Computed values

r2SCAN predicts that Os-189 Moessbauer spectrometry of HfOsSi (Ima2, no. 46) has an average isomer shift relative to a ¹⁸⁹Ir source of 0.03 mm/s.
r2SCAN gives Os-189 Moessbauer spectrometry of TiOs₃Be₈ (P3m1, no. 156) an average isomer shift relative to a ¹⁸⁹Ir source of -0.18 mm/s.
r2SCAN gives Os-189 Moessbauer spectrometry of Y₃Os₄Si₁₂ (Cmce, no. 64) an average isomer shift relative to a ¹⁸⁹Ir source of 0.13 mm/s.